regular Al-O bond near the interface of Al2SiO5 on GaN(0001), 1.4 Å into the amorphous Al2SiO5 from interface 1, the Ga face, (0001), of GaN against Al2SiO5, total charge 0, reaction: among the atoms of Al-O + HF, a step that breaks O-H, O-Al, O-Al, Al-F, Al-O and Al-F and forms O-H, Al-O, Al-F and Al-O by HISS (remark: one path at one site in one model; an end point may not be fully relaxed; the path dips below its end; not checked against measurements) => final-state energy relative to the isolated neutral site and gas-phase HF 0.81 eV
V_O near the orthorhombic Hf0.5Zr0.5O2(100)/amorphous SiO2 interface, 1.8 Å into the amorphous SiO2 from interface 1, total charge 0, reaction: Si-Si + HF → Si-F + H-Si by r2SCAN+rVV10 (remark: one path at one site in one model; an end point may not be fully relaxed; may include a change elsewhere in the stack; the path dips below its end; the products have a lower arrangement; not checked against measurements) => final-state energy relative to the isolated neutral site and gas-phase HF -0.74 eV
regular Hf-O bond near the interface of amorphous HfO2 on monolayer WS2, 2.2 Å into the amorphous HfO2 from interface 1, total charge 0, reaction: Hf-O + HF → Hf-F + H-O by r2SCAN+rVV10 (remark: one path at one site in one model; not checked against measurements) => final-state energy relative to the isolated neutral site and gas-phase HF -1.20 eV